Simulation summary

Q: What does HSE06 hybrid DFT give for tetragonal PdLaGe2Si (I4mm, No. 107)?
A: The average DOS within approximately ±0.2 eV of the Fermi level is 0.216 states/eV per atom.

Task: estimate the r2SCAN meta-GGA result for monoclinic SnCdCu2Se3S (Cm, No. 8).
Answer: max. Γ phonon freq. (computed cell) 309.3 cm⁻¹ and E_mix (ref. Cu2CdSnSe4 and Cu2CdSnS4, both I-42m) 1.990 meV atom⁻¹

Q: What does MACE-MPA-0 (machine-learned potential) give for cubic CoFeNbSi (F-43m, No. 216)?
A: The formation enthalpy is -0.4 eV atom⁻¹.

Q: What does HISS+SOC give for rhombohedral BeCd4Te5 (R3m, No. 160) (+2% axial strain in the [0001] direction)?
A: The calculated Eg (direct) is 1.614 eV.

Task: estimate the DFT (PBEsol) result for tetragonal ZnFr2F5 (P4/mmm, No. 123) (+2% axial strain in the [110] direction).
Answer: strain energy 0.455 meV atom⁻¹ and uniaxial normal stress (compression negative) 0.327 GPa

Q: What does r2SCAN meta-GGA give for tetragonal zinc monoxide (I4cm, No. 108)?
A: The lattice parameter a is 6.402 Å, the c lattice constant is 5.203 Å, the mass per unit volume is 5.069 g/cm3, the mean nearest-neighbour distance is 1.909 Å, the min. O–1NN distance is 1.909 Å and the longest center-to-vertex distance in the O coordination polyhedron is 2.025 Å.
In experiments on ZnO (P63mc), the density is 5.61 g/cm³ (theoretical density).

Task: estimate the HSE06 hybrid DFT result for trigonal TlLiGeF6 (P312, No. 149).
Answer: formation enthalpy -2.6 eV atom⁻¹

Task: estimate the PET-MAD-S 1.6 (machine-learned potential) result for orthorhombic AuLi4NI2 (Immm, No. 71).
Answer: isotropic shear modulus μ (Hill approximation) 14.87 GPa, isotropic Young's modulus in the Voigt–Reuss–Hill (VRH) scheme 38.13 GPa, Hill-averaged Poisson ratio 0.282, polycrystalline longitudinal sound velocity 3.200 km/s, transverse wave speed cT in a polycrystalline solid 1.762 km/s and Debye temperature ΘD from the average sound velocity 210.8 K

Q: What does r2SCAN meta-GGA give for hexagonal Zn5Ta (P-62m, No. 189) (keeping the TaAu5 lattice)?
A: The mean nearest-neighbour distance is 2.832 Å and the Zn-site bond length averaged over the 12 nearest neighbours is 2.908 Å.

Task: estimate the PBEsol+DMFT result for Y3MoO6 (R-3).
Answer: calculated band-gap energy 1.9 eV

Q: What does DFT (PBEsol) give for triclinic ordered Sc0.5Ga0.5N (P1, No. 1)?
A: The formation enthalpy is -1.1 eV atom⁻¹.

Q: What does DFT (PBEsol) give for CsSiSe3 (P-1) (remark: without LO-TO splitting)?
A: The highest phonon wavenumber at q = 0 (without LO–TO splitting) is 458 cm⁻¹.

Task: estimate the HSE06 hybrid DFT result for Li6AsP (P-6m2).
Answer: atomic volume 15 Å3/atom

Q: What does HSE06 hybrid DFT give for monoclinic Au2InSb (Pm, No. 6) (-0.75% axial strain in the [010] direction) (remark: doubtful: it relaxed to a cell whose proportions differ from the given one's by over 8%)?
A: The calculated band-gap energy is 0.0 eV.

Task: estimate the DFT (PBEsol) result for tetragonal NbHf2Sb (P4/mmm, No. 123).
Answer: atomic volume 20 Å3/atom

Task: estimate the DFT (PBEsol) result for HfZr4 (Immm) (remark: doubtful: the cells may differ in a second way, such as a distortion that only some of them made, so their differences needn't come from the stated change).
Answer: average DOS within approximately ±0.2 eV of the Fermi level 0.916 states/eV per atom